intermetallic Mg3Cu2In (space group No. 123), (001)-plane biaxial strain: +1.5% by PET-MAD-S 1.6 (machine-learned potential) → strain energy 1.392 meV atom⁻¹, average in-plane stress (tensile positive) 0.823 GPa
intermetallic Nb2Ru3In (space group No. 123) by r2SCAN → calculated density 10.43 g cm⁻³, ⟨d_NN⟩ 2.716 Å, unit-cell parameter a 3.185 Å, c-axis lattice parameter 9.475 Å, ⟨d_NN⟩ (Nb site, 8-fold coordination) 2.713 Å